* polar Pca2₁ phase of Hf₀.₅Zr₀.₅O₂ with 6.25 cat.% Ba and compensating vacancies on 3.12% of O sites, (001) epitaxial film, biaxial strain of 0%, alloy modelled by one Hf₁₅Zr₁₅Ba₂O₆₂ SQS, spatially uniform switching by oxygen transit through the metal planes, via Pbcm: PBEsol (remark: the same calculation in r2SCAN+rVV10 missed its lab check; real films switch at far lower fields) intrinsic coercive field for forward switching, from the steepest slope of the energy path 16.8 MV/cm, Ec (intrinsic, max. path slope, backward) 17.2 MV/cm
* polar orthorhombic (Pca21) HfO2 with N on 1.56% of the anion sites and F on 1.56% of the anion sites, stress-free, Hf32O62NF cell, uniform polarization reversal with oxygen crossing the cation planes, through Pbcm: r²SCAN (remark: the same calculation in r2SCAN+rVV10 missed its lab check; real films switch at far lower fields) intrinsic coercive field for forward switching, from the steepest slope of the energy path 20.1 MV/cm, Ec (intrinsic, max. path slope, backward) 20.1 MV/cm
* polar orthorhombic (Pca21) HfO2 with Tm on 12.5% of the cation sites and compensating vacancies on 3.12% of the O sites, stress-free, one quasi-random Hf28Tm4O62 cell, uniform polarization reversal with the polar and spacer layers swapping roles: r²SCAN (remark: the same calculation in r2SCAN+rVV10 missed its lab check; real films switch at far lower fields) intrinsic coercive field for forward switching, from the steepest slope of the energy path 10.1 MV/cm, Ec (intrinsic, max. path slope, backward) 4.6 MV/cm
* polar orthorhombic (Pca21) ZrO2 with uncompensated vacancies on 3.12% of the O sites, (111) film at 0% biaxial strain, Zr32O62 cell, uniform polarization reversal through the tetragonal structure: r²SCAN (remark: the same calculation in r2SCAN+rVV10 missed its lab check; real films switch at far lower fields) intrinsic coercive field for forward switching, from the steepest slope of the energy path 10.8 MV/cm, Ec (intrinsic, max. path slope, backward) 10.9 MV/cm
* polar orthorhombic (Pca21) Hf0.5Zr0.5O2 with La on 6.25% of the cation sites, compensating vacancies on 1.56% of the O sites and uncompensated vacancies on 1.56% of the O sites, stress-free, one quasi-random Hf15Zr15La2O62 cell, uniform polarization reversal with the polar and spacer layers swapping roles: r2SCAN+rVV10 (remark: this method missed its lab check; real films switch at far lower fields) intrinsic coercive field for forward switching, from the steepest slope of the energy path 9.5 MV/cm, Ec (intrinsic, max. path slope, backward) 7.1 MV/cm
* AlN (wurtzite), Mg content 16.7% and Hf content 16.7% of cation sites, (0001) epitaxial film, biaxial strain of 0%, alloy modelled by one Al₃₂Mg₈Hf₈N₄₈ SQS, spatially uniform P reversal passing through hexagonal BN-like layers: r2SCAN+rVV10 (remark: this method missed its lab check; real films switch at far lower fields) intrinsic coercive field for forward switching, from the steepest slope of the energy path 24.0 MV/cm, Ec (intrinsic, max. path slope, backward) 23.6 MV/cm
* polar Pca2₁ phase of ZrO₂ with 3.12 cat.% Be and compensating vacancies on 1.56% of O sites, (111) epitaxial film, biaxial strain of 0%, alloy modelled by one Zr₃₁BeO₆₃ SQS, spatially uniform switching by oxygen transit through the metal planes, via Pbcm: PBEsol (remark: the same calculation in r2SCAN+rVV10 missed its lab check; real films switch at far lower fields) intrinsic coercive field for forward switching, from the steepest slope of the energy path 23.3 MV/cm, Ec (intrinsic, max. path slope, backward) 13.7 MV/cm
* wz-ZnS, stress-free, uniform polarization reversal through the layered hexagonal structure: PBEsol (remark: the same calculation in r2SCAN+rVV10 missed its lab check; real films switch at far lower fields) intrinsic coercive field for forward switching, from the steepest slope of the energy path 38.4 MV/cm, Ec (intrinsic, max. path slope, backward) 39.0 MV/cm
* polar orthorhombic (Pca21) Hf0.5Zr0.5O2 with Ba on 3.12% of the cation sites and compensating vacancies on 1.56% of the O sites, (001) film at -3% biaxial strain, one quasi-random Zr16Hf15BaO63 cell, uniform polarization reversal with oxygen crossing the cation planes, through Pbcm: r²SCAN (remark: the same calculation in r2SCAN+rVV10 missed its lab check; real films switch at far lower fields) intrinsic coercive field for forward switching, from the steepest slope of the energy path 17.3 MV/cm, Ec (intrinsic, max. path slope, backward) 18.9 MV/cm
* wurtzite AlN with Hf on 2.08% of the cation sites and C on 2.08% of the anion sites, stress-free, one quasi-random Al47HfCN47 cell, uniform polarization reversal through the layered hexagonal structure: r²SCAN (remark: the same calculation in r2SCAN+rVV10 missed its lab check; real films switch at far lower fields) intrinsic coercive field for forward switching, from the steepest slope of the energy path 31.1 MV/cm, Ec (intrinsic, max. path slope, backward) 30.3 MV/cm
* wurtzite Zn0.67Mg0.33O with Zr on 2.08% of the cation sites and compensating vacancies on 2.08% of the cation sites, stress-free, one quasi-random Zn30Mg16ZrO48 cell, uniform polarization reversal through the layered hexagonal structure: r²SCAN (remark: the same calculation in r2SCAN+rVV10 missed its lab check; real films switch at far lower fields) intrinsic coercive field for forward switching, from the steepest slope of the energy path 6.5 MV/cm, Ec (intrinsic, max. path slope, backward) 8.7 MV/cm
* polar Pca2₁ phase of ZrO₂ with 6.25 cat.% Er and compensating vacancies on 1.56% of O sites, Zr₃₀Er₂O₆₃ SQS (one configuration), (111) film strained biaxially by +2%, collective polarization reversal, o-t-o path: PBEsol (remark: the same calculation in r2SCAN+rVV10 missed its lab check; real films switch at far lower fields) intrinsic coercive field for forward switching, from the steepest slope of the energy path 6.9 MV/cm, Ec (intrinsic, max. path slope, backward) 4.2 MV/cm
* AlN (wurtzite), Mg content 8.33% and Hf content 8.33% of cation sites, (0001) epitaxial film, biaxial strain of -3%, alloy modelled by one Al₄₀Mg₄Hf₄N₄₈ SQS, spatially uniform P reversal passing through hexagonal BN-like layers: r2SCAN+rVV10 (remark: this method missed its lab check; real films switch at far lower fields) intrinsic coercive field for forward switching, from the steepest slope of the energy path 44.5 MV/cm, Ec (intrinsic, max. path slope, backward) 43.6 MV/cm
* polar orthorhombic (Pca21) ZrO2 with Nd on 6.25% of the cation sites and compensating vacancies on 1.56% of the O sites, (111) film at +2% biaxial strain, one quasi-random Zr30Nd2O63 cell, uniform polarization reversal through the tetragonal structure: r2SCAN+rVV10 (remark: this method missed its lab check; probably an upper bound; the tetragonal structure is distorted; real films switch at far lower fields) intrinsic coercive field for forward switching, from the steepest slope of the energy path 11.1 MV/cm, Ec (intrinsic, max. path slope, backward) 4.3 MV/cm
* HfO₂ (polar orthorhombic, No. 29) doped with La and P on 3.12% and 3.12% of the cation sites respectively, all stresses relaxed to zero, one SQS model Hf₃₀LaPO₆₄, homogeneous (not domain-wall) switching with polar and spacer layers swapped: PBEsol (remark: the same calculation in r2SCAN+rVV10 missed its lab check; another path to the same state is lower; real films switch at far lower fields) intrinsic coercive field for forward switching, from the steepest slope of the energy path 15.4 MV/cm, Ec (intrinsic, max. path slope, backward) 14.3 MV/cm
* Ce-alloyed polar Pca2₁ HfO₂ with Ce on 12.5% of cation sites, Hf₂₈Ce₄O₆₄ SQS (one configuration), (001) film strained biaxially by 0%, collective polarization reversal, o-t-o path: r2SCAN+rVV10 (remark: this method missed its lab check; real films switch at far lower fields) intrinsic coercive field for forward switching, from the steepest slope of the energy path 14.3 MV/cm, Ec (intrinsic, max. path slope, backward) 13.8 MV/cm
* polar orthorhombic (Pca21) HfO2 with Pr on 6.25% of the cation sites and compensating vacancies on 1.56% of the O sites, stress-free, one quasi-random Hf30Pr2O63 cell, uniform polarization reversal with oxygen crossing the cation planes, through Pbcm: PBEsol (remark: the same calculation in r2SCAN+rVV10 missed its lab check; real films switch at far lower fields) intrinsic coercive field for forward switching, from the steepest slope of the energy path 18.1 MV/cm, Ec (intrinsic, max. path slope, backward) 18.0 MV/cm
* polar orthorhombic (Pca21) HfO2 with Sc on 6.25% of the cation sites and H on 3.12% of the anion sites, stress-free, one quasi-random Hf30Sc2O62H2 cell, uniform polarization reversal with oxygen crossing the cation planes, through Pbcm: PBEsol (remark: the same calculation in r2SCAN+rVV10 missed its lab check; real films switch at far lower fields) intrinsic coercive field for forward switching, from the steepest slope of the energy path 17.2 MV/cm, Ec (intrinsic, max. path slope, backward) 17.2 MV/cm
* AlN (wurtzite), Mg content 8.33% and Zr content 8.33% of cation sites, (0001) epitaxial film, biaxial strain of 0%, alloy modelled by one Al₄₀Mg₄Zr₄N₄₈ SQS, spatially uniform P reversal passing through hexagonal BN-like layers: PBEsol (remark: the same calculation in r2SCAN+rVV10 missed its lab check; real films switch at far lower fields) intrinsic coercive field for forward switching, from the steepest slope of the energy path 26.4 MV/cm, Ec (intrinsic, max. path slope, backward) 25.7 MV/cm
* AlN (wurtzite), Ca content 8.33% and Zr content 8.33% of cation sites, (0001) epitaxial film, biaxial strain of -3%, alloy modelled by one Al₄₀Ca₄Zr₄N₄₈ SQS, spatially uniform P reversal passing through hexagonal BN-like layers: r²SCAN (remark: the same calculation in r2SCAN+rVV10 missed its lab check; real films switch at far lower fields) intrinsic coercive field for forward switching, from the steepest slope of the energy path 49.6 MV/cm, Ec (intrinsic, max. path slope, backward) 48.5 MV/cm
* polar orthorhombic (Pca21) Hf0.5Zr0.5O2 with Mg on 6.25% of the cation sites and W on 6.25% of the cation sites, stress-free, one quasi-random Hf14Zr14Mg2W2O64 cell, uniform polarization reversal through the tetragonal structure: r2SCAN+rVV10 (remark: this method missed its lab check; the tetragonal structure is distorted; real films switch at far lower fields) intrinsic coercive field for forward switching, from the steepest slope of the energy path 12.0 MV/cm, Ec (intrinsic, max. path slope, backward) 11.6 MV/cm
* polar orthorhombic (Pca21) HfO2 with Gd on 12.5% of the cation sites and compensating vacancies on 3.12% of the O sites, (111) film at +2% biaxial strain, one quasi-random Hf28Gd4O62 cell, uniform polarization reversal with oxygen crossing the cation planes, through Pbcm: r2SCAN+rVV10 (remark: this method missed its lab check; real films switch at far lower fields) intrinsic coercive field for forward switching, from the steepest slope of the energy path 22.4 MV/cm, Ec (intrinsic, max. path slope, backward) 31.4 MV/cm
* polar orthorhombic (Pca21) Hf0.25Zr0.75O2 with Y on 6.25% of the cation sites and compensating vacancies on 1.56% of the O sites, stress-free, one quasi-random Zr23Hf7Y2O63 cell, uniform polarization reversal with the polar and spacer layers swapping roles: r²SCAN (remark: the same calculation in r2SCAN+rVV10 missed its lab check; real films switch at far lower fields) intrinsic coercive field for forward switching, from the steepest slope of the energy path 8.8 MV/cm, Ec (intrinsic, max. path slope, backward) 7.1 MV/cm
* polar Pca2₁ phase of Hf₀.₅Zr₀.₅O₂ with 12.5 cat.% Sc and compensating vacancies on 3.12% of O sites, uniform switching with polar-spacer interchange, (001) film, ε_biax = 0%, one quasirandom Hf₁₄Zr₁₄Sc₄O₆₂ cell: LDA (remark: the same calculation in r2SCAN+rVV10 missed its lab check; real films switch at far lower fields) intrinsic coercive field for forward switching, from the steepest slope of the energy path 7.8 MV/cm, Ec (intrinsic, max. path slope, backward) 2.8 MV/cm
* polar orthorhombic (Pca21) Hf0.25Zr0.75O2 with Gd on 6.25% of the cation sites and compensating vacancies on 1.56% of the O sites, stress-free, one quasi-random Zr23Hf7Gd2O63 cell, uniform polarization reversal with the polar and spacer layers swapping roles: r²SCAN (remark: the same calculation in r2SCAN+rVV10 missed its lab check; real films switch at far lower fields) intrinsic coercive field for forward switching, from the steepest slope of the energy path 8.6 MV/cm, Ec (intrinsic, max. path slope, backward) 6.2 MV/cm
* Hf₀.₅Zr₀.₅O₂ (polar orthorhombic, No. 29) doped with Sr and Nb on 6.25% and 12.5% of the cation sites respectively, no applied stress, one quasirandom Hf₁₃Zr₁₃Nb₄Sr₂O₆₄ supercell, single-domain homogeneous reversal, Pbcm-mediated, O crossing from one side of the cation planes to the other: LDA (remark: the same calculation in r2SCAN+rVV10 missed its lab check; real films switch at far lower fields) intrinsic coercive field for forward switching, from the steepest slope of the energy path 14.5 MV/cm, Ec (intrinsic, max. path slope, backward) 16.5 MV/cm
* wurtzite Al0.67Sc0.33N with Mg on 4.17% of the cation sites and Si on 4.17% of the cation sites, stress-free, one quasi-random Al28Sc16Si2Mg2N48 cell, uniform polarization reversal through the layered hexagonal structure: r²SCAN (remark: the same calculation in r2SCAN+rVV10 missed its lab check; real films switch at far lower fields) intrinsic coercive field for forward switching, from the steepest slope of the energy path 13.0 MV/cm, Ec (intrinsic, max. path slope, backward) 13.4 MV/cm
* polar orthorhombic (Pca21) Hf0.75Zr0.25O2 with Al on 6.25% of the cation sites and compensating vacancies on 1.56% of the O sites, stress-free, one quasi-random Hf23Zr7Al2O63 cell, uniform polarization reversal through the tetragonal structure: LDA (remark: the same calculation in r2SCAN+rVV10 missed its lab check; the tetragonal structure is distorted; real films switch at far lower fields) intrinsic coercive field for forward switching, from the steepest slope of the energy path 11.0 MV/cm, Ec (intrinsic, max. path slope, backward) 7.7 MV/cm
* polar orthorhombic (Pca21) ZrO2 with Sc on 9.38% of the cation sites and V on 9.38% of the cation sites, stress-free, one quasi-random Zr26Sc3V3O64 cell, uniform polarization reversal with oxygen crossing the cation planes, through Pbcm: PBEsol (remark: the same calculation in r2SCAN+rVV10 missed its lab check; real films switch at far lower fields) intrinsic coercive field for forward switching, from the steepest slope of the energy path 12.8 MV/cm, Ec (intrinsic, max. path slope, backward) 9.0 MV/cm
* polar Pca2₁ phase of HfO₂ with 6.25 cat.% Sr and compensating vacancies on 3.12% of O sites, uniform switching with polar-spacer interchange, (111) film, ε_biax = +2%, one quasirandom Hf₃₀Sr₂O₆₂ cell: r2SCAN+rVV10 (remark: this method missed its lab check; the polar phase is strongly distorted; real films switch at far lower fields) intrinsic coercive field for forward switching, from the steepest slope of the energy path 7.3 MV/cm, Ec (intrinsic, max. path slope, backward) 6.4 MV/cm
* polar orthorhombic (Pca21) Hf0.5Zr0.5O2 with Sc on 6.25% of the cation sites and W on 3.12% of the cation sites, stress-free, one quasi-random Zr15Hf14Sc2WO64 cell, uniform polarization reversal through the tetragonal structure: PBEsol (remark: the same calculation in r2SCAN+rVV10 missed its lab check; real films switch at far lower fields) intrinsic coercive field for forward switching, from the steepest slope of the energy path 15.0 MV/cm, Ec (intrinsic, max. path slope, backward) 11.5 MV/cm
* polar Pca2₁ phase of HfO₂ with 6.25 cat.% Er and compensating vacancies on 1.56% of O sites, uniform switching with polar-spacer interchange, (111) film, ε_biax = 0%, one quasirandom Hf₃₀Er₂O₆₃ cell: LDA (remark: the same calculation in r2SCAN+rVV10 missed its lab check; real films switch at far lower fields) intrinsic coercive field for forward switching, from the steepest slope of the energy path 14.1 MV/cm, Ec (intrinsic, max. path slope, backward) 11.6 MV/cm